* (010) Mg2ZnO3 surface (space group Immm), 4.2 Å thick film: rigid-ion Morse (force field) specific surface energy 1.06 J/m²